First-principles data

Calculations on a Zn atom (neighbours O at 1.88, 1.99 and 2.02 Å; nearest metal Ga at 2.84 Å; 1.96 Å from the defect) at an O vacancy (charge +1; the missing O was bonded to 1 Ga and 3 Zn; nearest metals Ga at 1.6 Å, Zn at 2.0 Å, Zn at 2.7 Å, Zn at 2.8 Å and Ga at 3.6 Å) in non-crystalline InGaZnO4 with r2SCAN meta-GGA (remark: a learned potential made the glass; this form is never the stable one in HSE06) yield an integrated s spin density within the atom's PAW sphere of 0.009 electrons, a p component of the local spin magnetization in the PAW sphere of 0.027 electrons and an on-site d spin population (PAW sphere) of 0.023 electrons.